| Formula | System | Method | Remark | Result |
|---|---|---|---|---|
| SH⁺ formation by elimination of neutral Hf(SH) from gas-phase Hf(SH)₂⁺ | - | ωB97M-V//ωB97X-D3(BJ) | not checked against measurements | dissociation energy at 0 K 7.24 eV |
| gas-phase dissociative electron attachment e⁻ + ZnMe(OPh) → ZnMe + OPh⁻ | - | B2GP-PLYP-D3(BJ)//ωB97X-D3(BJ) | not checked against measurements | thermochemical threshold energy at 0 K 0.98 eV |
| W_Ga with an additional H near the a-SiO₂/a-InGaZnO₄ interface, model 2 | within non-crystalline InGaZnO₄, 2.5 Å from interface no. 1 | HSE | one site in one model; includes a wider rearrangement of the stack; the passivant doesn't stay bonded at the defect; an unsure charge correction; its depth differs with its charge; not checked against measurements | binding energy (positive if bound) relative to a free H atom (charge +3 before and after) 2.67 eV; binding energy (positive if bound) relative to a free H atom (charge +2 before and after) 3.31 eV; binding energy (positive if bound) relative to a free H atom (Fermi level at the VBM of amorphous InGaZnO4) 5.91 eV; binding energy (positive if bound) relative to a free H atom (Fermi level at mid-gap of amorphous InGaZnO4) 4.60 eV; binding energy (positive if bound) relative to a free H atom (Fermi level at the CBM of amorphous InGaZnO4) 3.28 eV |
| a-HfO₂ slab with 6.7 surface OH per nm² | reaction Ru(PhEt)(Et-chd) → Ru(PhEt)* + Et-chd (Ru(PhEt)(Et-chd) = (1-ethyl-1,4-cyclohexadiene)(ethylbenzene)ruthenium), 1.19 nm² of surface per supercell | optB88-vdW//r²SCAN+rVV10 | not checked against measurements; one patch of a glass that a learned potential made | reaction energy (from the separated reactants to the adsorbed products) 0.17 eV; reaction energy (from the separated reactants to the separated products) 1.15 eV; desorption energy of the gaseous product 0.98 eV |